DFT results

Q: What does HSE06 hybrid DFT give for an Ir dopant on a Ta site in anosovite-type tantalum(V) nitride (on the 8f site with 6 N neighbours at a mean 2.09 Å)?
A: The d_min(Ir–N), q = -1 is 2.02 Å, the off-center displacement of Ir (charge state -1) is 0.07 Å, the d_min(Ir–N), q = -2 is 2.07 Å and the off-center displacement of Ir (charge state -2) is 0.09 Å.